Sn6H16O4P2 (space group P-1, no. 2); rVV10; lowest optical phonon at the zone centre (negative if imaginary) 25.81 cm⁻¹
HfTiZr2Pt2Si6 (space group Cm, no. 8); SevenNet-l3i5 (machine-learned potential); lowest optical phonon at the zone centre (negative if imaginary) 45.93 cm⁻¹
Mn2W5 (space group C2/m, no. 12); MACE-MPA-0 (machine-learned potential); lowest optical phonon at the zone centre (negative if imaginary) 96.38 cm⁻¹
ThFe2Si2 (space group I4/mmm, no. 139), -2.4% uniaxial strain along [100]; DFT-r2SCAN; lowest optical phonon at the zone centre (negative if imaginary) 131.2 cm⁻¹
Na2GeI4 (space group I4/mmm, no. 139); DFT-PBEsol; lowest optical phonon at the zone centre (negative if imaginary) -60.63 cm⁻¹
Sn3Sb (space group I-42d); SevenNet-0 (machine-learned potential); lowest optical phonon at the zone centre (negative if imaginary) 24.39 cm⁻¹
Ta5Nb3 (space group Im-3m); PET-OMat-S (machine-learned potential); lowest optical phonon at the zone centre (negative if imaginary) 89.15 cm⁻¹
Ba4HgPb2 (space group R-3m, no. 166); SevenNet-l3i5 (machine-learned potential); lowest optical phonon at the zone centre (negative if imaginary) 34.10 cm⁻¹